First-principles data

Compound	Case	Theory	Mean Bader charge of Y [e]	Mean Bader charge of Hf [e]	Mean Bader charge of Zr [e]	Mean Bader charge of O [e]
polar orthorhombic (Pca21) Hf0.5Zr0.5O2 with Y on 6.25% of the cation sites and compensating vacancies on 1.56% of the O sites	(111) film, in-plane biaxial strain 0%, a single quasi-random Hf15Zr15Y2O63 configuration	r2SCAN+rVV10	2.24	2.73	2.69	-1.36